{"compound": "(110)-oriented cubic NbRu2Zr surface", "space_group": "Fm-3m", "system": "4.5-Å-thick slab", "method": "PBEsol", "surface energy σ [J/m²]": 2.02}
{"compound": "(110)-oriented tetragonal Mg2SeTe surface", "space_group": "I-42d", "system": "17.5-Å-thick slab", "method": "MS-B86bl", "remark": "doubtful: it includes the strain energy of another functional's geometry", "surface energy σ [J/m²]": 0.35}
{"compound": "YPd3Au4", "space_group": "I4/mmm", "system": "(100) surface, 10.2 Å film", "method": "PBEsol", "surface energy σ [J/m²]": 1.39}
{"compound": "(110)-oriented monoclinic Al2Ca3Ge4 surface", "space_group": "C2/m", "system": "3.8-Å-thick slab", "method": "BLYP", "remark": "doubtful: it includes the strain energy of another functional's geometry", "surface energy σ [J/m²]": 0.61}
{"compound": "KAuCl2", "space_group": "C2/m", "system": "(100) surface, 4.1 Å film", "method": "r²SCAN", "surface energy σ [J/m²]": 0.09}
{"compound": "Sc4ZrRh5", "space_group": "P4/mmm", "system": "(110) surface, 9.1 Å film", "method": "BEEF-vdW", "remark": "doubtful: it includes the strain energy of another functional's geometry", "surface energy σ [J/m²]": 1.60}
{"compound": "RuIr4", "space_group": "I4/m", "system": "(110) surface, 4.3 Å film", "method": "MACE-MPA-0 (machine-learned potential)", "surface energy σ [J/m²]": 3.13}
{"compound": "(001)-oriented monoclinic GeNi2Si surface", "space_group": "P2_1/m", "system": "5.7-Å-thick slab", "method": "r²SCAN", "surface energy σ [J/m²]": 1.50}
{"compound": "Hf4BiAsP2", "space_group": "P-6m2", "system": "(11-20) surface, 3.7 Å film", "method": "HSE06", "remark": "doubtful: it includes the strain energy of another functional's geometry", "surface energy σ [J/m²]": 1.15}
{"compound": "(010)-oriented orthorhombic InRuZr surface", "space_group": "Cmcm", "system": "11.8-Å-thick slab", "method": "WC", "remark": "doubtful: it includes the strain energy of another functional's geometry", "surface energy σ [J/m²]": 1.03}
{"compound": "Cd2Zn2Se3Te", "space_group": "R3m", "system": "(11-20) surface, 10.5 Å film", "method": "Stillinger-Weber (force field)", "surface energy σ [J/m²]": 0.77}
{"compound": "(0001)-oriented hexagonal Pt2Te surface", "space_group": "P6_3/mmc", "system": "8.7-Å-thick slab", "method": "PBEsol", "surface energy σ [J/m²]": 2.11}